First-principles data

Ni2HfTe3 in C2/m, no. 12 was studied in optPBE-vdW (remark: doubtful: it includes the strain energy of another functional's geometry), where its formation energy equals -0.43 eV/atom.
Within optB88-vdW, Li2MgSiS4 in I-42m, no. 121 is found to have a formation energy of -1.43 eV/atom.
Within r²SCAN, DyNiIn2 in Cmcm (remark: doubtful: it includes the strain energy of another functional's geometry) is found to have a formation energy of -0.52 eV/atom.
HgZn2SnS4 in P-42m, no. 111 was studied in PET-OMat-S (machine-learned potential), where its formation energy equals -0.42 eV/atom.
Within SCAN, LiMgInO3 in Imm2 (remark: doubtful: it includes the strain energy of another functional's geometry) is found to have a formation energy of -2.34 eV/atom.
Within r²SCAN, CoPTe in Pca21 is found to have a formation energy of -0.25 eV/atom.
ordered V3As0.75P0.25 in Fm-3, no. 202 was studied in mBEEF (remark: doubtful: it includes the strain energy of another functional's geometry), where its formation energy equals -0.57 eV/atom.
Within r2SCAN+D3(BJ), a sheet of YClBr2 in C2/m, no. 12 (1 monolayer) is found to have a formation energy of -2.42 eV/atom.
Ba3SiS3O2 in Cmm2, no. 35 was studied in r²SCAN, where its formation energy equals -2.42 eV/atom.
LaYO2 in R-3m was studied in rVV10 (remark: doubtful: it includes the strain energy of another functional's geometry), where its formation energy equals -3.06 eV/atom.
Mo2WNi3P3 in Amm2 was studied in r²SCAN, where its formation energy equals -0.51 eV/atom.
InYSe3 in P2_1/m, no. 11 was studied in HSE, where its formation energy equals -1.39 eV/atom.
In6AlGaAs2Sb6 in Cm was studied in N12, where its formation energy equals -0.06 eV/atom.
Nb3TiCN3 in R3m, no. 160 was studied in MS0 (remark: doubtful: it includes the strain energy of another functional's geometry), where its formation energy equals -1.09 eV/atom.
Ga8Ag6Pd2SrBa3 in Fmm2, no. 42 was studied in PET-MAD-S 1.6 (machine-learned potential), where its formation energy equals -0.42 eV/atom.
Within MACE-MPA-0 (machine-learned potential), TiZnBaSe4 in P4/nbm, no. 125 is found to have a formation energy of -1.27 eV/atom.
Mg2Cd3S3Te2 in R3m was studied in SCAN+rVV10 (remark: doubtful: it includes the strain energy of another functional's geometry), where its formation energy equals -0.88 eV/atom.
Sc2Te3 in R-3c, no. 167 was studied in r²SCAN, where its formation energy equals -1.42 eV/atom.
Within SCAN, ordered SnS0.5Te0.5 in Pmc2_1, no. 26 (remark: doubtful: it includes the strain energy of another functional's geometry) is found to have a formation energy of -0.30 eV/atom.
ordered MgTe0.25S0.75 in Amm2, no. 38 was studied in SOGGA, where its formation energy equals -1.13 eV/atom.
Within rVV10, W5As4 in I4/m, no. 87 (remark: doubtful: it includes the strain energy of another functional's geometry) is found to have a formation energy of 0.11 eV/atom.
Y2Pt3Al in P63/mmc was studied in GGA-PBEsol, where its formation energy equals -1.19 eV/atom.
In4CuPd2 in R-3m, no. 166 was studied in GGA-PBEsol, where its formation energy equals -0.25 eV/atom.
Hf4SbAsP2 in P-6m2, no. 187 was studied in r²SCAN, where its formation energy equals -1.23 eV/atom.